* fluorinated alpha-Al<sub>2</sub>O<sub>3</sub>(0001), 10.2 F/nm², ligand transfer F* + Si(CH3)4 → CH3* + SiF(CH3)3, which hands CH3 to a top Al atom (originally bonded to 2 O and 2 F), surface area of 1.37 nm² per cell: r²SCAN+rVV10 (remark: the starting site has a lower form) atomic charge of the reacting Al atom at the transition state from Bader analysis 2.56 e, atomic charge of the reacting F atom at the transition state from Bader analysis -0.90 e, atomic charge of the reacting Si atom at the transition state from Bader analysis 2.86 e, atomic charge of the reacting C atom at the transition state from Bader analysis -0.84 e